First-principles data

Q: What does DFT-LDA give for Te [Pm$\bar{3}$m, no. 221] (at 1.5 GPa)?
A: The electronic DOS in a window of about ±0.2 eV centered on the Fermi energy is 0.553 states/eV per atom and the mean magnitude of the group velocity on the Fermi surface is 16.13 10⁵ m/s.

Task: estimate the r2SCAN meta-GGA result for Zn$_4$Cu$_2$La$_3$ [C2/m, no. 12] (+3.6% shear strain between [100] and [010]).
Answer: electronic DOS in a window of about ±0.2 eV centered on the Fermi energy 0.792 states/eV per atom, energy difference ΔE with respect to the unstrained lattice 1.540 meV/atom and shearing stress 0.623 GPa

Q: What does DFT (PBEsol) give for Mo$_3$Ti$_4$ [Cm, no. 8]?
A: The electronic DOS in a window of about ±0.2 eV centered on the Fermi energy is 1.177 states/eV per atom.

Task: estimate the HSE06 hybrid DFT result for Lu$_2$C [R$\bar{3}$m, no. 166] (on the lattice of Y2C).
Answer: electronic DOS in a window of about ±0.2 eV centered on the Fermi energy 0.329 states/eV per atom, mean magnitude of the group velocity on the Fermi surface 2.357 10⁵ m/s, G$_H$ 39.52 GPa, Hill-averaged Young's modulus 94.74 GPa, single-crystal elastic constant C11 162.1 GPa and single-crystal elastic constant C12 29.59 GPa

Q: What does LDA (VWN) give for CuCo$_7$ [Fm$\bar{3}$m, no. 225] (on the lattice of Pd7Cu)?
A: The electronic DOS in a window of about ±0.2 eV centered on the Fermi energy is 1.697 states/eV per atom, the DOS spin polarization near E$_F$ is -77.84 % and the maximum atom-resolved spin moment is 1.851 μB.

Task: estimate the r2SCAN meta-GGA result for HfZrS3 [C2/m] (+2.4% uniaxial strain along [100], other dimensions held).
Answer: electronic DOS in a window of about ±0.2 eV centered on the Fermi energy 0.456 states/eV per atom, energy difference ΔE with respect to the unstrained lattice 5.435 meV/atom and stress along the uniaxial loading direction (positive for tension) 3.599 GPa

Q: What does r²SCAN+rVV10 give for Ni2B3 [P63/mmc]?
A: The electronic DOS in a window of about ±0.2 eV centered on the Fermi energy is 0.382 states/eV per atom.

Task: estimate the DFT (PBEsol) result for Cu$_3$Ag$_7$ [C2/m, no. 12].
Answer: electronic DOS in a window of about ±0.2 eV centered on the Fermi energy 0.264 states/eV per atom